Calculated properties

We ran r2SCAN on the (001) surface of Pd5Se (space group C2/m) (ending in half a plane of Se over Pd) and found that its work function is 4.97 eV.
We ran r2SCAN+rVV10 on the (110) facet of La$_{3}$Au$_{3}$Bi$_{4}$ (space group I$\bar{4}$3d) (outermost layer a half-occupied layer of Bi, subsurface LaAu) and found that its work function is 4.20 eV.
We ran r2SCAN on the (010) facet of K$_{2}$SrIn$_{7}$ (space group Cmcm) (outermost layer K$_{2}$Sr, subsurface 2 In) and found that its work function is 2.83 eV.
When the (101) surface of La16Ni8O33 (space group I-4) (ending in O over Ni4O4, O and O) is calculated with r2SCAN, the work function is 4.75 eV.
We ran r2SCAN on the (101) facet of NiIrO$_{4}$ (space group I4$_{1}$md) (outermost layer Ni, subsurface O) and found that its work function is 4.63 eV.
We ran r2SCAN on the (111) facet of VRuAs (space group F$\bar{4}$3m) (outermost layer As, subsurface Ru) and found that its work function is 5.04 eV.
When the (100) facet of cubic antiperovskite Ca$_{3}$GeO (space group Pm$\bar{3}$m) (outermost layer a half-occupied layer of Ca$_{2}$O, subsurface CaGe) is calculated with r2SCAN (remark: The ionisation energy lies outside the usual range, so it may be wrong), the work function is 1.75 eV.
We ran r2SCAN on the (10$\bar{1}$0) facet of SmPdP (space group P6$_{3}$/mmc) (outermost layer a half-occupied layer of Sm, subsurface PdP) and found that its work function is 2.30 eV.
When the (100) facet of La$_{2}$Ni$_{2}$In (space group Pbam) (outermost layer La, subsurface Ni) is calculated with r2SCAN, the work function is 2.81 eV.
When the (10$\bar{1}$3) facet of BiPtTeO$_{6}$ (space group P$\bar{3}$1c) (outermost layer O, subsurface TeO$_{2}$) is calculated with r2SCAN, the work function is 4.83 eV.
When the (0001) facet of Tb$_{5}$Sb$_{3}$ (space group P6$_{3}$/mcm) (outermost layer Tb$_{3}$Sb$_{3}$, subsurface 2 Tb) is calculated with r2SCAN+rVV10, the work function is 3.65 eV.
When the (0001) surface of Ti5Si2C3 (space group R-3m) (ending in Si over Ti and C) is calculated with r2SCAN, the work function is 5.03 eV.